DFT results

ordered Ba0.5Sr0.5NbO3 in Fm-3m
functional: MACE-MPA-0 (machine-learned potential)
incompressibility: 163 GPa

ordered Cu2Ge0.5Si0.5O4 in I-4
functional: MACE-MPA-0 (machine-learned potential)
incompressibility: 111 GPa